Simulation summary

compound; space group; case; theory; result
tetragonal ruthenium zinc silicide Ru₄ZnSi₃; P4/nbm; spin-orbit: if heavy; r2SCAN with the coupling to phonons; Sommerfeld coefficient γ in r2SCAN, with any correction for spin-orbit coupling 7.50 mJ/(mol K²)
rhombohedral CN₃Nb₂Ti₂; R3̄m; spin-orbit: if heavy; r2SCAN with the coupling to phonons; Sommerfeld coefficient γ in r2SCAN, with any correction for spin-orbit coupling 14.72 mJ/(mol K²)
Ti2MoC2N; R-3m; -; r2SCAN with the coupling to phonons; Sommerfeld coefficient γ in r2SCAN, with any correction for spin-orbit coupling 3.97 mJ/(mol K²)
Ti2Mo2C3; C2/m; spin-orbit: if heavy; r2SCAN with the coupling to phonons; Sommerfeld coefficient γ in r2SCAN, with any correction for spin-orbit coupling 7.61 mJ/(mol K²)
Sr2Rh3Ir2B4; Fmmm; -; Eliashberg theory (on r2SCAN's linear response, with PBEsol's spin-orbit correction); "Sommerfeld coefficient γ in r2SCAN, with any correction for spin-orbit coupling 12.35 mJ/(mol K²); superconducting temperature by anisotropic Eliashberg theory in r2SCAN, with any correction for spin-orbit coupling 1.1 K; electron-phonon coupling λ 0.39; superconducting temperature by isotropic Eliashberg theory 0.4 K; spread of the superconducting gap over the Fermi surface in r2SCAN, with any correction for spin-orbit coupling 94 %; London penetration depth without defects in r2SCAN, with any correction for spin-orbit coupling 74 nm"
TaWN; P4/nmm; -; Eliashberg theory (on r2SCAN's linear response, with PBEsol's spin-orbit correction); "Sommerfeld coefficient γ in r2SCAN, with any correction for spin-orbit coupling 2.08 mJ/(mol K²); superconducting temperature by anisotropic Eliashberg theory in r2SCAN, with any correction for spin-orbit coupling 5.4 K; electron-phonon coupling λ 0.41; superconducting temperature by isotropic Eliashberg theory 0.5 K; spread of the superconducting gap over the Fermi surface in r2SCAN, with any correction for spin-orbit coupling 239 %; London penetration depth without defects in r2SCAN, with any correction for spin-orbit coupling 45 nm"
Cu3Si; P63/mmc; -; r2SCAN with the coupling to phonons; Sommerfeld coefficient γ in r2SCAN, with any correction for spin-orbit coupling 3.10 mJ/(mol K²)
trigonal scandium hafnium nitride Sc₂Hf₃N₄; P3̄m1; -; Eliashberg theory (on r2SCAN's linear response, with PBEsol's spin-orbit correction); "Sommerfeld coefficient γ in r2SCAN, with any correction for spin-orbit coupling 9.49 mJ/(mol K²); superconducting temperature by anisotropic Eliashberg theory in r2SCAN, with any correction for spin-orbit coupling 0.9 K; electron-phonon coupling λ 0.44; superconducting temperature by isotropic Eliashberg theory 0.8 K; London penetration depth without defects in r2SCAN, with any correction for spin-orbit coupling 78 nm; coherence length without defects in r2SCAN, with any correction for spin-orbit coupling 474 nm"